compound; symmetry; measured; theory; calculated band gap Eg [eV]
Li3PbSb3Te7; R3; -; HSE; 1.0
(NO)(PF6); P1; -; HSE; 4.9
Cd₂InSbTe₂; Pmn2₁; -; DD-r²SCANH with spin-orbit coupling; 1.0
PbTe; P63/mmc; PbTe (cubic, Fm-3m): band gap 0.29 eV (300 K); r²SCAN+rVV10; 0.7
Ti₃NbN₄; Pm3̄m; -; r²SCAN; 0.0
Na₃AgGeTe₄; P4̄3n; -; HSE; 1.5
Y2Sc2Te2Se3S2; P-1; -; r²SCANh; 0.6
Sr₄Sb₂Te; I4̄2d; -; HSE; 2.0
TiPo₂O₆; Pbcn; -; HSE; 3.5
Ba₂NiO₃; Immm; -; r²SCAN+U; 1.6
Ga₄Al₄P₆S₃; Cmc2₁; -; r²SCANh; 2.9
SrC₆F; P6̄m2; -; r²SCAN; 0.0
SnGe₂O₆; Pbcn; -; TASK; 3.4
Hg2CdTe2S; Cmc21; -; r²SCAN+rVV10; 0.2
LiCa₃Mg₅P₅S; P3m1; -; HSE; 2.1
Sc2CoRh; P4/mmm; -; r²SCAN; 0.0